Computed values

Crystal & Symmetry & Case & Method & Result \\
\hline
GaZn$_{11}$Mg & C2/m, no. 12 & - & DFT-r2SCAN & reflectance at a wavelength of 450 nm 83 %; reflectance at a wavelength of 550 nm 83 %; reflectance at a wavelength of 633 nm 82 %; reflectance at a wavelength of 650 nm 82 % \\
C$_{18}$H$_{15}$NO$_2$ & P$\bar{1}$, no. 2 & - & r²SCAN+rVV10 & N-site V$_{zz}$ -7.04 ×10²¹ V/m²; EFG asymmetry parameter η at the N site 0.04; size of the N NMR quadrupolar coupling C$_Q$ 3.48 MHz; highest zero-field quadrupole resonance frequency of the N nuclei 2.64 MHz \\
LaIr2Si2N & I4/mmm & - & DFT-r2SCAN & real permittivity ε′ at 633 nm 7.2; imaginary permittivity ε″ at 633 nm 8.7 \\
Fe2AlGe & Pm-3m & - & DFT-r2SCAN & D$_{calc}$ 7.31 g/cm^3 \\
Cu$_3$RhMg$_4$ & P4/mmm, no. 123 & - & DFT-r2SCAN & reflectance trough wavelength 570 nm; R$_{min}$ at the reflectivity dip 62 % \\
In$_2$Li$_3$ & R$\bar{3}$m, no. 166 & - & DFT-r2SCAN & plasma energy ħω_p 5.46 eV; v$_F$,rms 10.4 ×10⁵ m/s; ρ$_0$ × λ 17.3 ×10⁻¹⁶ Ω m²; lowest free-carrier plasma energy 4.75 eV; largest principal value of ω$_p$ 5.79 eV; product of resistivity and electron mean free path along the most favourable axis 15.6 ×10⁻¹⁶ Ω m² \\
Mg4Ag3Zn2 & C2/m & - & DFT-r2SCAN & Ag 4d orbital occupancy per atom 9.9; mean energy of the filled silver 4d states measured from the Fermi level -5.38 eV; Zn 3d orbital occupancy per atom 10; mean energy of the filled zinc 3d states measured from the Fermi level -7.72 eV \\
MgNiPd2 & P4/mmm & - & DFT-r2SCAN & size of the Ni NMR quadrupolar coupling C$_Q$ 26.7 MHz; highest zero-field quadrupole resonance frequency of the Ni nuclei 13.4 MHz; Pd-site V$_{zz}$ -4.05 ×10²¹ V/m²; EFG asymmetry parameter η at the Pd site 0.44; size of the Pd NMR quadrupolar coupling C$_Q$ 64.6 MHz; highest zero-field quadrupole resonance frequency of the Pd nuclei 18.7 MHz \\
ZnRu$_2$Ca$_2$ & Immm, no. 71 & - & DFT-r2SCAN & plasma energy ħω_p 5.04 eV; v$_F$,rms 7.37 ×10⁵ m/s; ρ$_0$ × λ 15.4 ×10⁻¹⁶ Ω m²; lowest free-carrier plasma energy 2.32 eV; largest principal value of ω$_p$ 7.61 eV; product of resistivity and electron mean free path along the most favourable axis 7.54 ×10⁻¹⁶ Ω m² \\
ZrRb$_6$F$_{12}$ & R$\bar{3}$, no. 148 & - & DFT-r2SCAN & ρλ along the worst axis 403 ×10⁻¹⁶ Ω m²; current spin polarisation P -100 % \\
Ta3Mo7 & C2/m & - & DFT-r2SCAN & B$_0$ 254 GPa \\
ZrNi4Rh & F-43m & - & DFT-r2SCAN & mean Bader effective charge Q$_B$ of Zr 1.74 e; mean Bader effective charge Q$_B$ of Ni -0.28 e; mean Bader effective charge Q$_B$ of Rh -0.61 e \\
ScBa$_3$P$_3$ & Pnma, no. 62 & - & r²SCAN with spin–orbit coupling & hole-band spin splitting 0.00 meV; linear-in-k valence-band spin-splitting parameter 0.00 eV Å; energy separation of the spin-split conduction bands 0.00 meV; k-linear conduction-band spin-splitting coefficient 0.00 eV Å \\
GaZn$_3$Ir$_2$Sr$_2$ & Cm, no. 8 & - & DFT-r2SCAN & strontium 4d density of states at the Fermi energy per eV per strontium atom 0.51; iridium 5d density of states at the Fermi energy per eV per iridium atom 0.51; zinc 3d density of states at the Fermi energy per eV per zinc atom 0.013; gallium 4s density of states at the Fermi energy per eV per gallium atom 0.058; gallium 4p density of states at the Fermi energy per eV per gallium atom 0.63 \\
Bi$_3$AlPd$_{12}$ & P4/mmm, no. 123 & - & DFT-r2SCAN & ρλ along the worst axis 33.5 ×10⁻¹⁶ Ω m² \\
VO$_2$(M2) & - & - & r²SCAN+U shifted to the HSE06 gap & computed onset energy in excess of the band gap E$_g$ 0.33 eV; absorption threshold for vertical transitions at α = 10 μm⁻¹ 2.50 eV; direct absorption coefficient at 589 nm 0.00 per μm; ideal solar conversion efficiency of a 0.5 micron thick PV cell without phonon-assisted absorption 15.4 % \\
Cd$_4$OF$_6$ & P4$_2$/nmc, no. 137 & - & DFT-r2SCAN & mean Bader basin volume V$_{Bader}$ of Cd 14.5 Å^3; mean Bader basin volume V$_{Bader}$ of O 15.1 Å^3; mean Bader basin volume V$_{Bader}$ of F 13.2 Å^3 \\
C$_{12}$H$_{10}$N$_2$O$_5$Pb & Cc, no. 9 & - & r²SCAN+rVV10 & m$_h$* at 2° from [10$\bar{1}$] 5.9 m_e; m$_h$* at 25° from [101] 13 m_e; effective mass of holes in the b direction 15 m_e \\
TmTc2 & P63/mmc & - & DFT-r2SCAN & mean Bader basin volume V$_{Bader}$ of Tm 14.6 Å^3; mean Bader basin volume V$_{Bader}$ of Tc 19.4 Å^3 \\
ZnHf$_4$ & I4/mmm, no. 139 & - & DFT-r2SCAN & ρλ along the worst axis 25.0 ×10⁻¹⁶ Ω m² \\
Ni$_5$O$_8$ & C2/m, no. 12 & - & r²SCAN+U & second-order elastic constant C$_{11}$ 228 GPa; second-order elastic constant C$_{12}$ 98.6 GPa; second-order elastic constant C$_{13}$ 120 GPa; second-order elastic constant C$_{22}$ 378 GPa; second-order elastic constant C$_{23}$ 125 GPa; second-order elastic constant C$_{33}$ 335 GPa \\
LaCo2Ni3 & Pmma & - & DFT-r2SCAN & shear modulus G 58.6 GPa; Young's modulus 152 GPa; ν 0.29; D$_{calc}$ 8.33 g/cm^3; bulk modulus 120 GPa; universal anisotropy index (5G_V/G$_R$ + K$_V$/K$_R$ − 6) 0.29 \\
Tb2Ru2O7 & Fd-3m & 99Ru Mössbauer spectrum & DFT-r2SCAN & chemical isomer shift of Ru relative to ruthenium metal -0.26 mm/s; quadrupole coupling eQV_zz at the Ru site -1.23 mm/s; Ru-site V$_{zz}$ -15.9 ×10²¹ V/m²; EFG asymmetry parameter η at the Ru site 0.04 \\
IrRhYB$_2$ & I$\bar{4}$m2, no. 119 & - & DFT-r2SCAN & reflectance at a wavelength of 450 nm 41 %; reflectance at a wavelength of 550 nm 42 %; reflectance at a wavelength of 633 nm 45 %; reflectance at a wavelength of 650 nm 47 % \\